Simulation summary

Task: estimate the optB88-vdW//rev-vdW-DF2 result for the dissociation step P2* → 2P* on the silicon-terminated (011) surface of PtSi (indexed with b < a < c) (remark: the same calculation in rev-vdW-DF2 missed its lab check).
Answer: barrier height from the adsorbed reactant to the transition state 0.74 eV

Task: estimate the rev-vdW-DF2 result for the reaction O2* → 2 O* on Ru(0001) precovered with 1.3 (Cp) per nm² (1.59 nm² cell) (remark: this method missed its lab check on clean surfaces' barriers; any barrier to entering the layer is left out).
Answer: transition-state energy referenced to the vapour-phase reactant -2.37 eV

Task: estimate the scalar-relativistic ωB97M-V result for the isolated neutral Mg–Zn diatomic system (lowest-energy state found, with respect to the isolated atoms) (remark: not checked against measurements).
Answer: V(r = 3 Å) 0.069 eV

Task: estimate the PBE0-D3(BJ)//ωB97X-D3(BJ) result for the gas-phase dissociative electron attachment e⁻ + Mo(NtBu)(OH)2 → Mo(NtBu)(OH)⁻ + OH (remark: not checked against measurements; a ground state's spin is unsure).
Answer: minimum energy thermochemically required for the reaction at 0 K 3.34 eV

Q: What does RPBE//rev-vdW-DF2 give for the transfer of one hydrogen atom from C2H4* to the surface, leaving CH2CH*, on NiAl(110) (Al/Ni-terminated, 6.4 preadsorbed Al(CH3)/nm²) (in-plane cell area 0.94 nm²) (remark: the layer rearranges into a higher form than its reference, and a lower one may exist; only an estimate, as no saddle converged; it binds differently on the clean surface)?
A: The ΔETS relative to the clean surface (gas-phase reference for both) is 1.21 eV.

Task: estimate the DFT-LDA result for wurtzite ZnO with Cd on 25% of the cation sites ((0001) film at +2% biaxial strain, one quasi-random Zn36Cd12O48 cell, single domain) (remark: not checked against measurements; the gap is narrow, which makes responses unsure).
Answer: 33 component of the piezoelectric stress tensor e 1.76 C m⁻², 31 component of the piezoelectric stress tensor e -0.54 C m⁻², 15 component of the piezoelectric stress tensor e -0.47 C m⁻² and effective e31 of a clamped film -1.75 C m⁻²

Q: What does DD-RSH-CAM give for a carbon atom occupying a molybdenum lattice site (CMo) in 3R-molybdenum disulphide in R3m?
A: The shortest C–S separation, defect charge 0 is 1.83 Å, the off-center distance of the C dopant, charge state 0 is 0.90 Å, the shortest C–S separation, defect charge -2 is 1.82 Å and the off-center distance of the C dopant, charge state -2 is 0.81 Å.

Task: estimate the HSE result for an O vacancy with 2 N in place of 2 O beside it near the interface of amorphous HfO2 on amorphous In2O3 (5.4 Å into the amorphous HfO2 from interface 1) (remark: one site in one model).
Answer: net spin moment, q = +3 1 μB and highest Hirshfeld atomic spin density, on N, q = +3 0.46 μB

Task: estimate the r2SCAN+rVV10 result for the reaction 2 P (top layer) → P2(g) + a dimer vacancy (desorption of a group V dimer) at the two atoms of one dimer (bare P and bare P) on clean Si(001)-2×1, with its top layer of P (2.36 nm² cell) (remark: not checked against measurements; for the first to leave a perfect terrace; no saddle was found).
Answer: activation energy Ea 5.81 eV

Task: estimate the LAK on r2SCAN geometries result for an O atom (bonded to 2 Ga and 1 Zn; 3.53 Å from the defect) at interstitial H (charge +1; as a hydroxyl; nearest metals Ga at 2.4 Å, In at 2.7 Å, In at 2.7 Å, Ga at 3.0 Å and Zn at 3.3 Å) in a-InGaZnO (In:Ga:Zn = 1:3:2) (remark: such values missed their lab check; a learned potential made the glass).
Answer: ¹⁷O NMR quadrupolar coupling parameter C_Q 5.47 MHz

Task: estimate the scalar-relativistic LDA result for the isolated neutral Be–Al diatomic system (lowest-energy state found, with respect to the isolated atoms) (remark: not checked against measurements).
Answer: V(r = 2 Å) -0.623 eV and V(r = 2.2 Å) -1.059 eV

Q: What does rev-vdW-DF2 give for the reaction HiPr-amd* → iPr-amd* + H* on Co(0001) (HiPr-amd: N,N'-diisopropylacetamidine, iPr-amd: N,N'-diisopropylacetamidinate) (remark: this method missed its lab check)?
A: The barrier height from the adsorbed reactant to the transition state is 0.76 eV and the transition-state energy referenced to the vapour-phase reactant is -0.74 eV.

Q: What does RPA@PBEsol//r2SCAN+rVV10 give for SiMe3Cl adsorbed on hydroxylated monoclinic HfO2(-111), with 2.3 terminal OH, 2.3 bridging OH and 2.3 H2O per nm² (non-dissociative adsorption, θ = 0.76 nm⁻²) (remark: not checked against measurements)?
A: The E_slab+ads − E_slab − E_ads,free is -0.48 eV.

Q: What does r²SCAN give for an O atom (bonded to 2 Ga and 1 Zn; 3.72 Å from the defect) at an O vacancy (charge +2; the missing O was bonded to 1 Ga and 2 Zn; nearest metals Zn at 2.2 Å, Zn at 2.4 Å, Ga at 2.5 Å, Ga at 2.7 Å and Ga at 2.7 Å) in amorphous InGaZnO4 (cooled at 270 K/ps) (remark: not checked against measurements; a learned potential made the glass; includes a lasting rearrangement of the glass; without the cell's charged background, about 0.2 eV higher per unit of positive charge; with the core hole its sign may differ)?
A: The O 1s binding energy shift without final-state effects, relative to the O average in the defect-free film is 0.05 eV and the initial-state O 1s core-level binding energy shift relative to the same atom in the defect-free structure is 0.07 eV.

Q: What does transition-state theory on r2SCAN+rVV10 with PBEsol's prefactor give for an isolated W adatom at the B-type step (triangular microfacet) on Rh(111) (remark: this method missed its lab check on barriers; the adatom is metastable, as it's lower once it enters or rearranges the surface; the slab's magnetism may be an artefact)?
A: The hop frequency per pathway for crossing the descending step at 25 °C is 0.00081 s⁻¹, the hop frequency per pathway for crossing the descending step at 100 °C is 1.1 s⁻¹, the hop frequency per pathway for crossing the descending step at 250 °C is 4000 s⁻¹ and the hop frequency per pathway for crossing the descending step at 400 °C is 380000 s⁻¹.

Q: What does r²SCAN give for a carbon interstitial (C_i) in ruthenium monosilicide in Pm-3m (most favorable position, C surrounded by 2 Si and 4 Ru atoms)?
A: The shortest carbon-silicon distance is 1.80 Å, the shortest carbon-ruthenium distance is 2.12 Å and the distance from C to the nearest ideal Si lattice site is 1.46 Å.

Q: What does rev-vdW-DF2//r2SCAN+rVV10 give for the reaction MoO2Cl2 → MoO2Cl* + Cl* at a full inhibitor layer of butanal (bound by butanal → C4H7O* + ½ H2; 5.9 per nm²), less one molecule per cell, on bare molybdenum(110) (A = 1.54 nm² per cell) (remark: not checked against measurements)?
A: The E(adsorbed products) − E(separated reactants) is -0.91 eV.

Task: estimate the ωB97M-V//ωB97X-D3(BJ) result for gaseous WCl5(NCMe) (name: (acetonitrile)pentachlorotungsten).
Answer: W(5d) character of the hole left by vertical ionisation 61 %, Cl(3p) character of the hole left by vertical ionisation 34 % and √⟨r²⟩ of the orbital emptied upon vertical ionization 1.8 Å

Q: What does r2SCAN+rVV10 give for Pca2₁ ZrO2 with an uncompensated oxygen-vacancy concentration of 3.12% of the O sublattice (homogeneous switching, Pca2_1 → Pbcm → Pca2_1 with O crossing the cation planes, stress-free Zr32O62 cell) (remark: this method missed its lab check; real films switch at far lower fields)?
A: The intrinsic coercive field for forward switching, from the steepest slope of the energy path is 12.1 MV/cm and the intrinsic coercive field for backward switching, from the steepest slope of the energy path is 12.0 MV/cm.

Task: estimate the ωB97M-V//ωB97X-D3(BJ) result for the gas-phase dissociative ionization e⁻ + SnCl(OH) → Sn(OH)⁺ + Cl + 2 e⁻ (remark: not checked against measurements).
Answer: minimum energy thermochemically required for the reaction at 0 K 10.83 eV

Q: What does r²SCAN give for an In atom (neighbours O at 2.14, 2.18, 2.20, 2.22 and 2.47 Å; H at 1.86 Å; nearest metal Zn at 2.96 Å; 1.86 Å from the defect) at interstitial H (charge -1; as H on metal; nearest metals In at 1.9 Å, Zn at 1.9 Å, Zn at 2.4 Å, In at 2.5 Å and Ga at 3.2 Å) in a-InGaZnO (In:Ga:Zn = 5:1:6) (remark: such values missed their lab check, which had only other elements; a learned potential made the glass; usually not the lowest form at this charge)?
A: The ¹¹⁵In quadrupolar coupling constant C_Q is 239 MHz and the ηQ is 0.76.

Q: What does r2SCAN + T-matrix and Boltzmann transport give for an yttrium atom occupying a gallium lattice site (YGa) in ZB gallium(III) arsenide (charge-neutral) (remark: this method missed its lab check)?
A: The defect concentration giving ΔκL/κL,0 = −10% at 300 K is 4e+18 cm^-3 and the defect concentration giving ΔκL/κL,0 = −50% at 300 K is 1e+20 cm^-3.

Task: estimate the ωB97M-V//ωB97X-D3(BJ) result for gaseous SiMe3(OtBu) (name: (tert-butoxy)trimethylsilane).
Answer: O(2p) character of the hole left by vertical ionisation 49 %, C(2p) character of the hole left by vertical ionisation 39 %, H(1s) character of the hole left by vertical ionisation 4 % and √⟨r²⟩ of the orbital emptied upon vertical ionization 2.0 Å

Task: estimate the HSE result for a regular Si-O bond near the interface of HfO2/SiO2 on Si0.75Ge0.25(001) strained to Si (0.5 Å into the amorphous SiO2 from interface 1, the upper (001) face of Si0.75Ge0.25 against SiO2, total charge 0, reaction: Si-O + H2O → Si-OH + H-O) (remark: one path at one site in one model; may include a change elsewhere in the stack; the end differs between HSE06 and r2SCAN; not checked against measurements).
Answer: energy of the final state with respect to the neutral site plus free H2O 0.25 eV

Q: What does scalar-relativistic r2SCAN give for the isolated neutral Ar–Zr diatomic system (energetically lowest electronic state obtained)?
A: The energy gap between the two lowest electronic configurations found at 0.7 Å is 0.77 eV, the energy gap between the two lowest electronic configurations found at 0.8 Å is 0.90 eV, the energy gap between the two lowest electronic configurations found at 0.9 Å is 0.33 eV, the energy gap between the two lowest electronic configurations found at 1 Å is 0.01 eV, the energy gap between the two lowest electronic configurations found at 1.1 Å is 0.01 eV and the energy gap between the two lowest electronic configurations found at 1.2 Å is 0.27 eV.

Task: estimate the LAK result for inverse perovskite Ba3PbO in Pm-3m (DFT-r2SCAN optimised crystal structure) (remark: without dispersion, so weakly bound layers or chains may lie too far apart; its Fermi surface is small, so slight doping could change this greatly; it has a gap, or nearly one, in some functional, so may be no metal).
Answer: ballistic conductance per unit area across the (001) plane 0.0147 ×10¹⁵ S/m², ballistic conductance per unit area across the (110) plane 0.0138 ×10¹⁵ S/m² and ballistic conductance per unit area across the (111) plane 0.0142 ×10¹⁵ S/m²

Task: estimate the B2GP-PLYP-D3(BJ)//ωB97X-D3(BJ) result for the gas-phase dissociative ionization e⁻ + InMe(NMe3) → InMe⁺ + NMe3 + 2 e⁻ (remark: not checked against measurements).
Answer: minimum energy thermochemically required for the reaction at 0 K 7.84 eV

Task: estimate the r2SCAN+rVV10 result for HfCp2Me2 adsorbed on dried amorphous SiO2, with strained, exposed Si and 1.4 free OH per nm² (non-dissociative adsorption, θ = 0.69 nm⁻²) (remark: one small patch, and a learned potential made the glass; the surface is metastable, as it has a lower form; at best metastable, as a reacted form is lower in r2SCAN+rVV10).
Answer: shortest C_ads–Si_surf bond distance 1.93 Å, largest Hf-C bond length change, adsorbed minus free molecule 0.209 Å and largest C-H bond length change, adsorbed minus free molecule 0.013 Å

Task: estimate the HSE result for one Sn adatom on unsupported puckered single-layer SnSe (remark: a charge is only barely stable).
Answer: upper end of the range of stable charges 2 e and stable charge state, min. -2 e

Q: What does scalar-relativistic r2SCAN give for the isolated neutral Ar–As diatomic system (lowest-energy state found, with respect to the isolated atoms) (remark: not checked against measurements)?
A: The V(r = 1.8 Å) is 5.189 eV, the V(r = 2 Å) is 3.043 eV, the V(r = 2.2 Å) is 2.153 eV, the V(r = 2.4 Å) is 1.362 eV, the V(r = 2.6 Å) is 0.748 eV and the V(r = 2.8 Å) is 0.402 eV.

Q: What does ωB97X-D3(BJ) give for the transition state of the gas-phase reaction HfCpCl3 + B(OH)(OSiH3)2 → Hf(OB(OSiH3)2)CpCl2 + HCl (singlet path; second reactant: a molecular model of boron's hydroxyl; surface modeled: silica)?
A: The forming H–Cl bond length is 1.40 Å and the H–Cl Mayer bond order (forming bond) is 0.72.

Q: What does r2SCAN+rVV10 give for wz-AlN ((0001) film, equibiaxial strain -2% (tensile positive))?
A: The mass per unit volume is 3.381 g/cc, the effective polar-mode frequency perpendicular to the c-axis is 713 cm^-1 and the effective frequency of polar phonons polarised along c is 652 cm^-1.